{"compound": "tetragonal ZrMn4Al8", "space_group": "I4/mmm", "system": "under an applied pressure of 2 GPa", "method": "vdW-DF-cx", "atomic volume [Å^3/atom]": 13.9}
{"compound": "trigonal PbSi2", "space_group": "P3m1", "method": "PBEsol", "atomic volume [Å^3/atom]": 26.0}